DFT results

Mg2HgZnTe4 (R3m) by PET-MAD-S 1.6 (machine-learned potential) => minimum optical phonon frequency ω_min at the Γ point (imaginary modes negative) 21.43 cm^-1
(010)-oriented C54 Ge₂Ti surface, 8.5 Å thick layer by DFT (PBEsol) => average DOS within approximately ±0.2 eV of the Fermi level 0.531 states/eV per atom